Calculations on the aqueous cleavage of the Si-O bond of Si(OH)F2-OH by water (3 further explicit waters, in pure water, associative path) with ωB97M-V/SMD//B3LYP-D4 (remark: this method missed its lab check) yield a Gibbs energy of the first intermediate relative to the separated reactants (adduct, 25 °C) of 16.7 kJ/mol, a Gibbs energy of the second transition state relative to the separated reactants (H transfer, 25 °C) of 29.2 kJ/mol, a Gibbs energy of the second intermediate relative to the separated reactants (adduct, 25 °C) of 27.7 kJ/mol, a Gibbs energy of the third transition state relative to the separated reactants (H transfer, 25 °C) of 29.1 kJ/mol and a Gibbs energy of the third intermediate relative to the separated reactants (adduct, 25 °C) of 17.5 kJ/mol.

With r2SCAN meta-GGA, we obtain for an O atom (neighbours Zn at 1.88 Å (which has 3 O), Zn at 1.99 Å (4 O), Zn at 2.14 Å (4 O), In at 2.20 Å (6 O); 3.05 Å from the defect) at an O vacancy (charge +2; the missing O was bonded to 4 Zn; nearest metals Zn at 2.0 Å, Zn at 2.1 Å, Zn at 2.3 Å, Zn at 2.5 Å and Zn at 3.5 Å) in amorphous In-Zn oxide (In:Zn = 1:2) (remark: not checked against measurements; a learned potential made the glass; includes a lasting rearrangement of the glass; without the cell's charged background, about 0.2 eV higher per unit of positive charge; with the core hole its sign may differ) an initial-state O 1s binding-energy shift (relative to its element's mean in the defect-free film) of 0.36 eV and an initial-state O 1s binding-energy shift (relative to the same atom without the defect) of 0.42 eV.

With HSE06 hybrid DFT, we obtain for a La atom occupying a Hf lattice site paired with a Mg atom occupying a Hf lattice site (La_{Hf}–Mg_{Hf}) in HfZrO4 (space group No. 7) (alloy with ordered site occupancies, energetically preferred defect structure taken separately for each charge) (remark: the pair may not be bound; not checked against measurements) a change in formation energy at a hydrostatic volume change of -1.5% (charge -3, Fermi level at the valence band top) of 337 meV, a change in formation energy at a hydrostatic volume change of +1.5% (charge -3, Fermi level at the valence band top) of -325 meV, a change in formation energy at -2% biaxial strain in the (001) plane (charge -3, Fermi level at the valence band top) of 488 meV, a change in formation energy at +2% biaxial strain in the (001) plane (charge -3, Fermi level at the valence band top) of -509 meV, a change in formation energy at -1% strain under uniaxial stress along [100] (charge -3, Fermi level at the valence band top) of 1 meV and a change in formation energy at +1% strain under uniaxial stress along [100] (charge -3, Fermi level at the valence band top) of -9 meV.

With r²SCAN molecular dynamics, we obtain for one impact of a neutral 50 eV Ar atom on bare TiN(100) (incident along the normal, aimed at a point 0.1 Å from the highest atom, which is N, on a line that passes 0.10 Å from N at the top and 0.10 Å from Ti 2.2 Å below the top, slab at 0 K, depths below the host's highest atom, negative above it) (remark: one trajectory, not a mean) a distance from the projectile to its nearest atom (at 26.3 fs) of 1.46 Å, a distance from the projectile to its nearest atom (at 48.5 fs) of 2.12 Å, a distance from the projectile to its nearest atom (at 112.3 fs) of 2.50 Å, a distance from the projectile to its nearest atom (at 143.1 fs) of 2.78 Å, a distance from the projectile to its nearest atom (at 167.1 fs) of 3.17 Å and a distance from the projectile to its nearest atom (at 191.2 fs) of 3.80 Å.

With optB88-vdW on rev-vdW-DF2 geometries, we obtain for an ordered monolayer of the phosphonic acid C11H23O3P (R-PO(OH)2 → RPO3H* + ½ H2, R = undec-10-enyl) on clean Ir(111) (remark: this kind of calculation missed its lab check) a packing density with the lowest energy per molecule (out of 3.93, 4.49 and 5.24) of 3.93 molecules/nm².

With HSE06 hybrid DFT, we obtain for a Ni atom occupying a Ti lattice site (Ni_{Ti}) in rutile (TiO2) (charge -2, spin 1, about D2h symmetry, nucleus: Ni with 6 O at 2.04 to 2.05 Å, part of the defect and with the most spin) a net spin on the atom (in its Voronoi cell) of 1.729 electrons, a net s spin on the atom (in its PAW sphere) of 0.003 electrons, a net p spin on the atom (in its PAW sphere) of 0.001 electrons and a net d spin on the atom (in its PAW sphere) of 1.714 electrons.

With RPBE on rescaled r²SCAN geometries, we obtain for an isolated 1.07 nm thick (001) slab of TiSi2 (space group No. 70) (a < b < c, 5 atomic layers thick, ordered Cl adlayer on the top surface at 5.1 atoms/nm²) (remark: this method missed its lab check on elements' work functions) a work function (mean of the top and bottom faces) of 4.54 eV.

Calculations on the gas-phase reaction Sc(OEt)3 + H2O → Sc(OH)(OEt)2 + EtOH with transition-state theory on r²SCAN-D4//PBE0-D3(BJ) (remark: not checked against measurements; the saddle lies below the separated products; the reactants first form a complex; the barrier from the reactants' complex may be much higher) yield a log10 of the rate per molecule in s⁻¹ under 100 Pa of the co-reactant (200 °C) of 6.8.